DFT results

- Be3Zn3S4Te2 (P3m1): PBEsol+D3 me* 0.21 m_0